{"formula": "LaZrCo2Sn2", "sg": "P-3m1, trigonal", "xc": "hybrid DFT (HSE06)", "density of states within about 0.2 eV of the Fermi energy [states/eV per atom]": 0.491}
{"formula": "Ti2TaW5", "sg": "C2/m, monoclinic", "case": "biaxially strained by +3% in the (001) plane", "xc": "DFT (r2SCAN)", "density of states within about 0.2 eV of the Fermi energy [states/eV per atom]": 0.808, "energy relative to the unstrained structure [meV per atom]": 24.66, "⟨σ_∥⟩ (tension positive) [GPa]": 8.752}
{"formula": "HfTaAl2", "sg": "Cmmm", "xc": "DFT (LDA)", "density of states within about 0.2 eV of the Fermi energy [states/eV per atom]": 0.566, "mean magnitude of the group velocity on the Fermi surface [10⁵ m/s]": 4.969}
{"formula": "TiTaWAg", "sg": "P4mm, tetragonal", "xc": "hybrid DFT (HSE06)", "density of states within about 0.2 eV of the Fermi energy [states/eV per atom]": 0.805, "mean magnitude of the group velocity on the Fermi surface [10⁵ m/s]": 3.809}